Calculated properties

Compound & Symmetry & System & Theory & Remark & Result \\
\hline
ordered AgAlSe$_{0.5}$S$_{1.5}$(20$\bar{1}$) surface & C2 & outermost layer Ag, subsurface S, from the bulk band edges & r²SCAN & - & CBM depth below vacuum 3.70 eV \\
ordered CdTe$_{0.75}$Se$_{0.25}$ & R3m & - & r2SCAN+rVV10 & - & E above hull 14 meV/atom; atomisation energy per atom 2.50 eV per atom; crystallographic density D$_{x}$ 5.74 g cm⁻³; heat of formation with spin-orbit effects included -0.549 eV per atom \\
Bi$_{3}$In$_{5}$S$_{12}$ & C2/m & bismuth-site lead, 4i position, fractional coordinates 0.45, 0, 0.29 & DD-RSH-CAM & - & (+/-) thermodynamic transition level above the valence band edge 0.31 eV; (+/-) thermodynamic transition level below the conduction band edge 1.93 eV \\
monoclinic Ga$_{2}$Se$_{3}$ & - & selenium-on-gallium antisite defect, 4a site at x = 0.03, y = 0.25, z = 0.5, growth conditions giving the lowest defect formation energy & r2SCAN with HSE06 band edges & - & E$_{form}$ (E$_{F}$ at midgap) 1.02 eV \\
hexagonal Sb2Te & P-3m1 & dilute As solute & r2SCAN+rVV10 & it replaces Te & enthalpy of dissolution per solute atom at saturation -0.06 eV; volume change of the host lattice -12.1 Å³ per solute atom \\
Sr$_{2}$MgTeO$_{6}$ & C2/m & oxygen vacancy defect, crystallographic position 8j, x/a = 0.02, y/b = 0.26, z/c = 0.28 & HSE & further charges may be stable & (2+/+) thermodynamic transition level above the valence band edge 2.06 eV; (2+/+) thermodynamic transition level below the conduction band edge 2.52 eV; (+/0) thermodynamic transition level above the valence band edge 2.17 eV; (+/0) thermodynamic transition level below the conduction band edge 2.41 eV \\
NpI$_{3}$ & Cmcm & - & r2SCAN+rVV10 & - & exfoliation energy (E$_{exf}$) 14.8 meV Å⁻²; exfoliation energy E$_{exf}$ 80 meV/atom; ionization potential of the 2D sheet 5.67 eV; electron affinity of an isolated layer 4.03 eV \\
monoclinic HfO$_{2}$ & - & oxygen-site carbon adjacent to oxygen-site carbon & PBE0 & C_O–C_O(+6) may not be converged; a level of C_O–C_O may be missing & pairing energy (C$_\text{O}^{•••}$ + C$_\text{O}^{•••}$ ⇌ (C$_\text{O}$-C$_\text{O}$)$^{••••••}$, positive if bound) 2.21 eV \\
MnAlCrO$_{4}$(110) surface & Imma & outermost layer half a layer of Mn, subsurface 2 O & r2SCAN+U & - & Mn magnetic moment (topmost sites, within atomic spheres) 4.04 μ_B; Cr magnetic moment (topmost sites, within atomic spheres) 2.36 μ_B \\
BiSc$_{2}$IrO$_{8}$(100) surface & Cmmm & outermost layer O, subsurface O, from the bulk band edges & r²SCAN & - & CBM depth below vacuum 5.86 eV \\
4H-SiC & - & carbon-site scandium, Wyck. 2b, frac. coords. 1/3 2/3 0.44 & HSE & further charges may be stable & 0–0 transition energy for hole capture starting from charge state -1 2.94 eV; reorganisation energy λ for hole capture by a centre of charge -1 0.48 eV; mean phonon energy E$_{ph}$ for capture of a hole by the -1 charge state 46 meV; lower-bound Huang-Rhys factor for capture of a hole by the defect with charge -1 10.4; classical activation energy for non-radiative capture of a hole by the defect with charge -1 3.15 eV; photoluminescence peak energy for radiative recombination of a valence-band hole with the defect in charge state -1 2.46 eV \\
wurtzite CdSe & P6$_{3}$mc & selenium-site fluorine, at the allowed chemical potentials that minimize its formation energy & r2SCAN+rVV10 with HSE06 band edges & - & formation energy (charge +1, Fermi level at VBM) -0.12 eV; formation energy (charge 0, Fermi level at VBM) 1.44 eV; formation energy (charge -1, Fermi level at VBM) 3.12 eV \\
luzonite Cu$_{3}$AsS$_{4}$ & - & arsenic-site molybdenum, at the allowed chemical potentials that minimize its formation energy & r2SCAN with HSE06 band edges & - & formation energy (charge 0, Fermi level at VBM) 1.45 eV; formation energy (charge -1, Fermi level at VBM) 1.47 eV \\
C$_{14}$H$_{14}$N$_{12}$O$_{6}$Zn & P$\bar{1}$ & oxygen-site fluorine, 2i position, fractional coordinates 0.31, 0.17, 0.0 & r2SCAN+rVV10 with HSE06 band edges & further charges may be stable & number of unpaired electrons in the +1 charge state 0.00; number of unpaired electrons in the 0 charge state 1 \\
Tb3ONSe2 & C2/m & F on O's site & DD-RSH-CAM & 4f levels left out & (+/0) thermodynamic transition level above the valence band edge 3.23 eV; (+/0) thermodynamic transition level below the conduction band edge 0.06 eV \\
α-Al$_{2}$O$_{3}$ & - & aluminum vacancy defect adjacent to oxygen-site chlorine & HSE & Cl_O–v_Al can rearrange into a lower defect; another spin is within 0.1 eV & net spin moment at charge +1 1 μ_B; net spin moment at charge 0 0 μ_B \\